Simulation summary

## (100) Rb₂CuAuCl₆ surface (space group I4/mmm), 14.0-Å-thick slab
PET-OMat-S (machine-learned potential) results
γ_surf: 0.08 J m⁻²

## (110) In₃Te surface (space group P4/mmm), 8.3-Å-thick slab
DFT (PBEsol) results
γ_surf: 0.34 J m⁻²

## (100) KAuTe₂ surface (space group P4/mbm), 4.0-Å-thick slab
hybrid DFT (HSE06) results
γ_surf: 0.13 J m⁻²

## (112̄0) Au₅In₂Sb₂ surface (space group P3̄m1), 8.2-Å-thick slab
r²SCAN+rVV10 results
remark: doubtful: it includes the strain energy of another functional's geometry
γ_surf: 0.76 J m⁻²

## (101̄0) MgScPd₄Ga₂ surface (space group R3̄m), 3.8-Å-thick slab
DFT (PBEsol) results
γ_surf: 1.43 J m⁻²

## (110) Ti₂MoNi surface (space group P4/mmm), 4.4-Å-thick slab
DFT (r2SCAN) results
γ_surf: 2.21 J m⁻²

## BiTeS (space group C2/m), (110) surface, 8.2 Å film
optPBE-vdW results
γ_surf: 0.36 J m⁻²

## (110) Ba₂Nb₂O₇ surface (space group C2/m), 12.4-Å-thick slab
r²SCAN+rVV10 results
γ_surf: 0.57 J m⁻²

## (101) Ca₄InSb surface (space group P4/mmm), 17.2-Å-thick slab
DFT (PBEsol) results
γ_surf: 0.48 J m⁻²

## (010) LaCo₂Zn₅ surface (space group Immm), 3.6-Å-thick slab
DFT (PBEsol) results
γ_surf: 1.34 J m⁻²

## NaAlSe2 (space group I-42d), (110) surface, 4.7 Å film
hybrid DFT (HSE06) results
γ_surf: 0.21 J m⁻²

## (001) RuGa₂ surface (space group Fddd), 13.0-Å-thick slab
HSEsol results
remark: doubtful: it includes the strain energy of another functional's geometry
γ_surf: 2.18 J m⁻²

## (001) Zr₅C₄N surface (space group Immm), 16.4-Å-thick slab
r²SCAN+D3(BJ)-ATM results
γ_surf: 3.73 J m⁻²

## Ti2Ag (space group I4/mmm), (101) surface, 11.3 Å film
hybrid DFT (HSE06) results
remark: doubtful: it includes the strain energy of another functional's geometry
γ_surf: 2.06 J m⁻²

## (112̄0) IrCo₄Ni₃ surface (space group P3m1), 3.8-Å-thick slab
HSE12s results
remark: doubtful: it includes the strain energy of another functional's geometry
γ_surf: 1.64 J m⁻²

## (110) RuPt₅ surface (space group P4/mmm), 3.9-Å-thick slab
HSEsol results
remark: doubtful: it includes the strain energy of another functional's geometry
γ_surf: 2.48 J m⁻²

## (100) RhGeTe surface (space group Pbca), 9.5-Å-thick slab
DFT-LDA results
remark: doubtful: it includes the strain energy of another functional's geometry
γ_surf: 1.29 J m⁻²

## (100) BaPd₂P₄ surface (space group I4/mmm), 10.2-Å-thick slab
DFT (PBEsol) results
γ_surf: 0.68 J m⁻²

## (101) U₂O₂Te surface (space group I4/mmm), 11.1-Å-thick slab
DFT (PBEsol) results
γ_surf: 1.18 J m⁻²

## (100) ordered Cd₀.₆Hg₀.₄Te surface (space group Imm2), 6.9-Å-thick slab
DFT (PBEsol) results
γ_surf: 0.25 J m⁻²

## (110) AlY surface (space group Pm3̄m), 12.6-Å-thick slab
DFT (r2SCAN) results
remark: doubtful: it includes the strain energy of another functional's geometry
γ_surf: 1.17 J m⁻²

## (010) Ga₃BNAs₃ surface (space group Cm), 7.3-Å-thick slab
hybrid DFT (HSE06) results
remark: doubtful: it includes the strain energy of another functional's geometry
γ_surf: 0.24 J m⁻²

## (100) MnFe₂Ni₃ surface (space group C2/m), 11.1-Å-thick slab
DFT-LDA results
remark: doubtful: it includes the strain energy of another functional's geometry
γ_surf: 3.04 J m⁻²

## (112̄0) Cr₄AlGeC₂ surface (space group P6̄m2), 4.3-Å-thick slab
SevenNet-l3i5 (machine-learned potential) results
γ_surf: 2.18 J m⁻²

## (101) WSi surface (space group P4/nmm), 11.0-Å-thick slab
DFT (r2SCAN) results
γ_surf: 2.71 J m⁻²

## (001) BeTlBr₃ surface (space group C2/m), 21.7-Å-thick slab
HISS+SOC results
remark: doubtful: it includes the strain energy of another functional's geometry
γ_surf: 0.02 J m⁻²

## ZrTa2WC4 (space group I-4m2), (100) surface, 4.5 Å film
DFT (PBEsol) results
γ_surf: 1.70 J m⁻²

## (100) In₂AlSb₃ surface (space group Cmc2₁), 8.9-Å-thick slab
DFT (r2SCAN) results
remark: doubtful: it includes the strain energy of another functional's geometry
γ_surf: 0.36 J m⁻²

## (110) MgCoAs surface (space group Pnma), 8.4-Å-thick slab
DFT (PBEsol) results
γ_surf: 1.52 J m⁻²

## (100) FeRhCo₂ surface (space group I4̄m2), 5.4-Å-thick slab
DFT (PBEsol) results
γ_surf: 2.75 J m⁻²

## (010) Al₄CO₄ surface (space group Cmc2₁), 8.6-Å-thick slab
DFT (PBEsol) results
γ_surf: 2.52 J m⁻²

## (101) rutile VO₂ surface, 7.2-Å-thick slab
DFT (r2SCAN) results
γ_surf: 1.05 J m⁻²